Simulation summary

Crystal & Symmetry & Case & Functional & DOS within ~0.4 eV of E_F [states/eV per atom] \\
\hline
Sc5Co2As & #69 & Pb on the As site, 1 of 4 replaced & DFT (PBEsol) & 1.024 \\